Calculated properties

According to PBE with spin-orbit coupling, antifluorite magnesium plumbide has a GGA-PBE inversion energy Δ_inv (negative for inverted band order) of -0.30 eV.
At the PBE with spin-orbit coupling level, Sr2HgSn (Fm-3m) shows a GGA-PBE inversion energy Δ_inv (negative for inverted band order) of -0.04 eV.
According to PBE with spin-orbit coupling, AcP (Fm-3m) has a GGA-PBE inversion energy Δ_inv (negative for inverted band order) of -0.02 eV.